Calculated properties

Q: What does HSE06 give for the (110) face of orthorhombic Y3VO7 (yttrium vanadium oxide) in C2221 (O termination above O and O, from the bulk band edges)?
A: The electron affinity χ is 4.3 eV.

Task: estimate the r²SCAN+rVV10 with HSE06 band edges result for a Te-on-Cd antisite defect (TeCd) in monoclinic MgCd2Te3 (magnesium cadmium telluride) in Cc (at (0.0, 0.42, 0.0), Wyckoff 4a).
Answer: (-2/-1) thermodynamic transition level above the valence band edge 1.54 eV and (-2/-1) thermodynamic transition level below the conduction band edge 0.61 eV

Q: What does r²SCAN+rVV10 with HSE06 band edges give for a Sr substitutional on Ag (Sr(Ag)) in orthorhombic AgVO3·H2O in Pnma?
A: The no. of unpaired electrons for defect charge +1 is 0.00, the no. of unpaired electrons for defect charge 0 is 1 and the no. of unpaired electrons for defect charge -1 is 0.00.

Q: What does r2SCAN give for monoclinic Zr(C2O4)(OH)2(10-1) surface in C2/c (O termination above H, from the bulk band edges)?
A: The electron affinity χ is 3.5 eV.

Q: What does r²SCAN with HSE06 band edges give for interstitial As in zinc-blende AlAs in F-43m (remark: further charges may be stable)?
A: The no. of unpaired electrons for defect charge +3 is 0.00, the no. of unpaired electrons for defect charge +1 is 0.00, the no. of unpaired electrons for defect charge 0 is 1 and the no. of unpaired electrons for defect charge -1 is 0.00.

Task: estimate the r²SCAN+rVV10 result for monoclinic LiPuI4 (lithium plutonium iodide) in P2/m.
Answer: exfoliation energy (E_exf) 11.8 meV/Å², layer exfoliation energy (ΔE_exf) 65 meV/atom, depth of the monolayer valence band maximum below the vacuum level 6.10 eV and single-layer electron affinity 5.09 eV

Task: estimate the r²SCAN+rVV10 result for monoclinic YSbSe3 in P21/m.
Answer: single-layer electron affinity 4.72 eV, layer thickness between outermost atomic planes 6.72 Å, repeat distance per layer in the bulk 9.69 Å and minimum interatomic separation between neighbouring layers 3.83 Å

Q: What does r2SCAN give for monoclinic ZrNF(100) surface in P21/c (F termination above Zr)?
A: The surface energy per unit area is 1.0 J/m2.

Task: estimate the r2SCAN result for the (01-12) face of rhombohedral Ba4YMn3O12 (barium yttrium manganese oxide) in R-3m (BaO termination above Ba).
Answer: surface energy per unit area 1.0 J/m2

Q: What does r2SCAN give for wurtzite-stannite HgCu2SiSe4(010) surface (2 Se termination above 2 Cu, from the bulk band edges)?
A: The electron affinity χ is 4.7 eV.

Q: What does r2SCAN give for orthorhombic MnBiS2Cl(101) surface in Pnma (Cl termination above S)?
A: The μ_loc (topmost Mn atoms) is 4.33 μ_B.

Q: What does r2SCAN give for the (010) face of krauskopfite (BaSi2O4(OH)2·2H2O) (H (out of O2H) termination above H, OH, O, H, SiOH, 2 O (out of O2H) and BaO)?
A: The ESS − EV (filled surface states) is 0.20 eV, the lowest empty surface level below the bottom of the conduction band is 0.15 eV and the isotropic part of the surface stress tensor (positive for tension) is 0.9 N/m.